Calculated properties

Ti6Mn3Tl2In (space group Cmmm) by LDA (remark: doubtful: it includes the strain energy of another functional's geometry) => energy of formation -0.19 eV per atom
KAlTe2 (space group I4/mcm) by HSE06 => energy of formation -0.93 eV per atom
Ca4P2IBr (space group P2/m) by PBEsol+SOC => energy of formation -1.57 eV per atom
In3Al2P4Sb (space group R3m) by HSE06 => energy of formation -0.36 eV per atom
InGaY4Sb6 (space group Cm) by vdW-DF-cx (remark: doubtful: it includes the strain energy of another functional's geometry) => energy of formation -0.48 eV per atom
BaPdIn (space group P-6m2) by PET-MAD-S 1.6 (machine-learned potential) => energy of formation -0.64 eV per atom
Ba3Cd3SbAs2H3 (space group R3) by HSE06 => energy of formation -0.74 eV per atom
Li2PtSb (space group F-43m) by HSE06 => energy of formation -0.79 eV per atom
V4SnO2Se (space group P-6m2) by r2SCAN => energy of formation -0.97 eV per atom
KPdO6Br (space group P312) by LDA => energy of formation -0.63 eV per atom
RbKCa2As2 (space group P4mm) by PBEsol => energy of formation -0.84 eV per atom
NiPt3Al8 (space group Pm-3m) by BEEF-vdW => energy of formation -0.72 eV per atom
Ca3Hf2PbO9 (space group P-3m1) by TM => energy of formation -2.77 eV per atom
TaMoPd2 (space group Cmmm) by r2SCAN+SOC (remark: doubtful: it includes the strain energy of another functional's geometry) => energy of formation -0.14 eV per atom
CoSb2 (space group I4/mcm) by MACE-MPA-0 (machine-learned potential) => energy of formation 0.07 eV per atom [experiment: CoSb2 (P21/c): formation enthalpy -54 kJ/mol (298 K)]
HfMoSe2Te2 (space group P-3m1) by HSE06 (remark: doubtful: it includes the strain energy of another functional's geometry) => energy of formation -0.78 eV per atom
Ca3Nb2O8 (space group C2/m) by PBEsol => energy of formation -2.93 eV per atom
LuScCCl2 (space group P2/m) by optB88-vdW => energy of formation -1.83 eV per atom
Cu3AuI4 (space group P-43m) by PET-OMAD-S+D3(BJ) (machine-learned potential) => energy of formation -0.22 eV per atom
Rh3Zn (space group Pm-3m) by vdW-DF2 => energy of formation -0.15 eV per atom
Ba3Ta2O8 (space group R-3m) by r2SCAN => energy of formation -3.23 eV per atom
MgZn3S3Se (space group Cm) by LDA (remark: doubtful: it includes the strain energy of another functional's geometry) => energy of formation -0.98 eV per atom
MoGe2 (space group P6222) by r2SCAN+SOC => energy of formation -0.05 eV per atom
KLa2RuO6 (space group C2/m) by BLYP (remark: not the ground state; doubtful: it includes the strain energy of another functional's geometry) => energy of formation -2.52 eV per atom
Hf4AsC2S (space group P-6m2) by BEEF-vdW => energy of formation -1.17 eV per atom
HfWO4 (space group Cmmm) by WC (remark: doubtful: it includes the strain energy of another functional's geometry) => energy of formation -2.54 eV per atom
BaMgF4 (space group Cmc21) by PET-MAD-S 1.6 (machine-learned potential) => energy of formation -4.05 eV per atom
Li2Al2S3Se (space group C2) by PET-OMat-S+D3(BJ) (machine-learned potential) => energy of formation -1.31 eV per atom
Ga2Al3P2Bi3 (space group R3m) by HSE06 => energy of formation -0.16 eV per atom
Hf2ZrPtSe7Te (space group Pm) by SG4 (remark: doubtful: it includes the strain energy of another functional's geometry) => energy of formation -0.98 eV per atom
LaZr2Ir2 (space group I4/mmm) by vdW-DF2 => energy of formation -0.91 eV per atom
ScSnTe (space group P4/nmm) by r2SCAN+SOC => energy of formation -0.87 eV per atom